Simulation summary

Within r2SCAN+rVV10, the (110) face of PtCuAl₄ [No. 67] (4.4 Å film) is found to have a work function Φ of 4.50 eV.
The (11-20) surface of NiCo2SiGe [P-6m2] (7.6 Å film) was studied in DFT (PBE), where its work function Φ equals 4.76 eV.